Calculated properties

According to r²SCAN on r²SCAN+rVV10 geometries, a Zr atom (in C6H18N3Zr; bonded to 3 N, and to O and Cl of the surface) of the adsorbed product of the step O-H* + Zr(NMe2)4 → O-Zr(NMe2)3* + HNMe2 on chlorinated (0001) surface of α-Al$_{2}$O$_{3}$ carrying 5.1 terminal (singly bonded) Cl and 5.1 bridging OH per nm² (coverage 0.73 per nm²) (remark: the product may have lower forms) has a Bader charge of Zr (ground state) of 2.35 e, a Bader charge of Zr (with the core hole, counting its charge) of 2.25 e and an adsorbate's gain of Bader electrons with the core hole (which overstates the charge transfer) of 0.26.
At the HSE06-D3(BJ)//r²SCAN+rVV10 level, the reaction Ga(C2H5)2* + F* + Zn(C2H5)2(g) → Ga(C2H5)3* + ZnF(C2H5)(g) at the added Ga atom (originally bonded to 6 F) on GaF$_{3}$(01$\bar{1}$2) with one added GaF$_{3}$ unit (2.01 nm² cell) (remark: not checked against measurements; a state may be metastable) shows a reaction energy of the ligand's uptake of 0.53 eV.
According to rev-vdW-DF2, an ordered monolayer of the alkyne C14H26 (Si-H* + R-C≡CH → Si-CH=CHR*, R = dodecyl) on H-passivated Si(110) surface with one H per top-layer Si (3.19 molecules per nm², 2 per cell) (remark: this kind of calculation missed its lab check) has a monolayer thickness (from the uncoated surface's top atom to the molecules', not counting H) of 11.2 Å.
According to r²SCAN, Zn at the Rh(111)/α-quartz SiO$_{2}$(0001) coincidence interface with O-terminated SiO$_{2}$ (substituting on the most compressed Rh site, one solute atom per 0.81 nm², matched at 13:4 surface cells, rotated by 13.9°, SiO2 strained by -1.5% and -1.5%) (remark: not checked against measurements; an idealized interface, with no sites tried inside the SiO2) has a segregation energy from a substitutional site in bulk Rh (negative if bound) of -0.47 eV.
According to PBEsol ΔSCF on r²SCAN+rVV10 geometries, an F atom (in F5Mo; bonded to Mo; one of 5 alike) of the adsorbed product of the step MoF6 → MoF5* + F* on bare Pt(111) surface (coverage 0.94 per nm²) (remark: its lab check passed, but had no case like this; the program warned about the relaxation's electronic state; the product may have lower forms; a charge-transfer final state, so the main line may lie higher) has a core-level F 1s binding energy (from the Fermi level, calibrated to one measured line) of 683.32 eV.
At the HSE06 + transition-state theory with r²SCAN prefactors level, H interstitial in amorphous In-Hf-O (In:Hf = 5:1) (155-atom sample no. 6) (remark: a learned potential made the glass; the activation energy is too high, to judge by measurements on In-Ga-Zn oxides) shows an activation energy of the defect's diffusivity (charge +1, 100 to 400 °C) of 1.65 eV and a log10 of the diffusivity's Arrhenius prefactor in cm²/s (charge +1, 100 to 400 °C) of 0.2.
According to r²SCAN+rVV10, one triplet O2 molecule in non-crystalline SiOₓ of composition x = 1.75 (Si$_{40}$O$_{70}$ cell) (at one cell's bottleneck, in a ring of 7 Si and 6 O atoms, centred 2.34 Å from the nearest atom of the undisturbed glass, closest contact O to O 2.63 Å) (remark: not checked against measurements; the glass is a bond-switching model; the search can miss sites where the gas takes an electron or reacts) has a barrier to permeation (highest point of the easiest path through the glass, relative to the free gas) of 0.20 eV, a barrier to diffusion (highest point of the easiest path through the glass, relative to the lowest site) of 0.51 eV and a zero-point correction to the barrier to permeation of 0.04 eV.
According to harmonic transition-state theory on r²SCAN+rVV10//rev-vdW-DF2, the dissociation of Ti(CH$_{3}$)Cl$_{3}$* into Ti(CH$_{2}$)Cl$_{3}$* and H* on the Si-terminated C54 TiSi$_{2}$(111) surface precovered with 10.3 Cl atoms/nm² (1.36 nm² cell) (remark: the same calculation in rev-vdW-DF2 missed its lab check on clean surfaces' barriers; the layer has a lower arrangement that the search missed; the surface itself rearranges; counts from the reactant's rearranged layer; the top may be too high, as its layer is in a higher form than the reactant's; may include a further rebuilding of the surface; may be too fast, as any rise to the separated fragments isn't counted) has a log10 of the reaction probability per collision from the gas (300 °C, if the layer doesn't block it) of -18.1.
According to r²SCAN on HSE06 geometries, Nb on Mg's site in MgO in Fm-3m (charge +2, spin 1/2, about D4h symmetry, nucleus: O with 1 Nb at 2.09 Å and 5 Mg at 2.15 to 2.17 Å, 2.09 Å from the atom with the most spin, mean of 4 alike) has a quadrupole coupling eQVzz/h of ¹⁷O of 1.28 MHz and a net spin on the atom (in its Voronoi cell) of 0.059 electrons.
At the r²SCAN+rVV10 level, a C atom (in C3H7O; bonded to H, O and 2 C) of reacted Ti(OiPr)4 (split into C9H21O3Ti (on O and Zr) and C3H7O (on Zr)) on clean m-ZrO$_{2}$($\bar{1}$11) (coverage 0.56 per nm²) (remark: other products may be lower) shows a bond length C-H of 1.10 Å, a bond length C-O of 1.41 Å, a bond length C-C of 1.52 Å and a height above the adsorbate-free surface's top heavy atom of 2.4 Å.
At the r²SCAN molecular dynamics level, one impact of a neutral 25 eV Ar atom on β-Si$_{3}$N$_{4}$(0001) terminated by 6.0 NH$_{2}$ and 6.0 NH per nm², dosed with 2.7 HCl per nm² (incident along the normal, aimed at a point 0.1 Å from the highest Si atom, on a line that passes 1.66 Å from H 4.3 Å above the top and 1.73 Å from N 3.3 Å above the top, slab at 0 K) (remark: not checked against measurements; one trajectory, not a mean) shows an exit angle of the reflected Ar (from the normal) of 9 degrees and a scattering angle of the reflected Ar (from its incident direction) of 171 degrees.
At the HSE06 level, C$_\text{Si}$-B$_\text{Si}$ in 4H-silicon carbide (in its lowest form at each charge) (remark: not checked against measurements) shows a relaxation volume (charge 0) of -13.5 Å³, a slope of the formation energy with tensile biaxial strain in the (001) plane (charge 0) of 319 meV/%, a slope of the formation energy with tensile strain under uniaxial stress along [100] (charge 0, minimum over orientations) of 76 meV/% and a slope of the formation energy with tensile strain under uniaxial stress along [100] (charge 0, maximum over orientations) of 181 meV/%.
According to HSE06 on r²SCAN geometries, a Ga atom (bonded to 5 O; 3.08 Å from the defect) at interstitial H (charge -1; as a hydroxyl; nearest metals Ga at 2.5 Å, In at 2.7 Å, In at 3.0 Å, Ga at 3.1 Å and Zn at 3.1 Å) in amorphous In-Ga-Zn oxide (In:Ga:Zn = 1:2:1) (remark: such values missed their lab check; a learned potential made the glass; it may ionize in a larger cell; metals trap two of the electrons, and in HSE06 such forms are almost never as stable as charge +1) has a quadrupole coupling C_Q of ⁷¹Ga of 9.9 MHz.
At the PBEsol level, the band of the skeletal bend at CH bonded to two C and Ru (mixed with the antisymmetric Ru-C stretch of CH bonded to two C and Ru; the 3rd highest in wavenumber of 3 such; 2 modes per cell) at the reacting site after the step Ru(EtCp)2 → C14H17Ru* + H* (Ru(EtCp)2 dissociates at a C-H bond of an ethyl's CH3) on Ir(111) surface with a (2×2) overlayer of O in fcc hollows at 0.25 ML coverage (1.0 nm² cell) (remark: not checked against measurements; the product may have lower forms) shows an infrared intensity (per cell, field normal to the surface) of 0.3 km/mol.
According to HSE06, the point defect Fe$_\text{B}$ in Al$_{7}$BN$_{8}$ in Cm (an ordered alloy) (remark: this method missed its lab check on levels) has a zero phonon line (hole capture at charge -1) of 2.79 eV, a relaxation energy (hole capture at charge -1) of 0.73 eV, a mean phonon energy (hole capture at charge -1) of 84 meV, a lower bound on the Huang Rhys factor (hole capture at charge -1) of 8.7, a classical barrier to nonradiative capture (hole capture at charge -1) of 1.44 eV and an emission peak if radiative (hole capture at charge -1) of 2.06 eV.
According to r²SCAN, Al- and Cl-doped o-Hf$_{0.5}$Zr$_{0.5}$O$_{2}$ (Pca2₁), Al on 6.25% of cation sites and Cl on 3.12% of anion sites (stress-free, one quasi-random Hf15Zr15Al2O62Cl2 cell, single domain, axis 1 the long one and 3 along the polarization as counted from fluorite) (remark: not checked against measurements; uncertain, as one strain is very soft) has a piezoelectric constant d33 of -2.7 pm/V, a piezoelectric constant d31 of -10.8 pm/V, a piezoelectric constant d32 of -2.1 pm/V, a piezoelectric constant d15 of -10.3 pm/V and a piezoelectric constant d24 of 4.6 pm/V.